MoSSe, sheet, +1% biaxial strain in its plane by rSCAN -> direction-averaged hole mass m_h (harmonic mean) 2.742 m_e, strain energy per atom 2.820 meV/atom, average in-plane stress (tensile positive) 1.533 N/m